First-principles data

compound  symmetry  system  functional  remark  result  measured
cubic Ta<sub>2</sub>Ni  No. 225  -1.6% [001] uniaxial strain  PET-OMAD-S (machine-learned potential)  -  strain energy E<sub>s</sub> 0.918 meV atom⁻¹; longitudinal stress in uniaxial tension (+) or compression (−) -1.063 GPa  -
Ba4Ni6MoO16  Fmm2  -  r2SCAN meta-GGA  -  largest single-site spin moment (m<sub>max</sub>) 1.810 μB  -
monoclinic Sn<sub>2</sub>ZrGeSi<sub>2</sub>N<sub>8</sub>  No. 6  -4.5% strain along [001], no Poisson relaxation  DFT (PBE)  -  strain energy E<sub>s</sub> 14.62 meV atom⁻¹; longitudinal stress in uniaxial tension (+) or compression (−) -6.427 GPa  -
orthorhombic VTaO<sub>4</sub>  No. 65  -  DFT (PBE)  -  atomic volume 11.3 Å³/atom  -
tetragonal Zn<sub>8</sub>PdV<sub>3</sub>  No. 123  -  DFT (PBE)  not the ground state; doubtful  mass density 7.585 g cm⁻³; mean nearest-neighbour distance 2.706 Å; a-axis length 3.828 Å; length of lattice vector c 11.69 Å; average of the 12 shortest interatomic distances from the Pd site 2.730 Å  -
trigonal Ge<sub>2</sub>InGaTe<sub>5</sub>  No. 156  -  rVV10  -  formation enthalpy -0.14 eV per atom  -
cubic BST 50/50  No. 225  -  DFT (PBEsol)  -  Voigt–Reuss–Hill shear modulus 117.3 GPa; VRH Young's modulus 290.1 GPa; c<sub>11</sub> 333.9 GPa; c<sub>12</sub> 107.7 GPa; c<sub>44</sub> 120.2 GPa  -
CoAl3  P-6m2  -  PET-OMat-S (machine-learned potential)  -  atomic volume 14.4 Å³/atom  -
monoclinic SnZrSr<sub>2</sub>O<sub>6</sub>  No. 12  (001)-plane biaxial strain: +1.5%  SevenNet-0 (machine-learned potential)  -  atomic volume 14.3 Å³/atom  -
LiRuN  P63mc  +0.8% biaxial strain in the (0001) plane  PBE0  -  computed bandgap energy 1.32 eV  -
tetragonal ReTlS<sub>4</sub>  No. 141  -  SevenNet-0 (machine-learned potential)  doubtful: it relaxed to a cell whose proportions differ from the given one's by over 8%  atomic volume 27.8 Å³/atom  -
monoclinic SiGeO<sub>4</sub>  No. 4  -  rSCAN  -  computed bandgap energy 5.19 eV  -
monoclinic Al<sub>2</sub>YSc<sub>3</sub>N<sub>6</sub>  No. 8  -  DFT (PBEsol)  -  formation enthalpy -1.62 eV per atom  -
monoclinic Ga<sub>4</sub>Se<sub>3</sub>Te<sub>3</sub>  No. 6  -  PET-OMAD-S (machine-learned potential)  -  atomic volume 27.8 Å³/atom  -
beta-trisilicon tetranitride  No. 176  [11-20], [1-100] shear strain component = +4.5%  GFN1-xTB (tight binding)  -  electron band mass 1.33 m_0  Si3N4 (amorphous): electron mass 0.5 m_e (film, approximate value)
rhombohedral HfSiC<sub>2</sub>  No. 160  -  rSCAN  doubtful  directionally averaged hole effective mass (harmonic mean) 1.124 m_0  -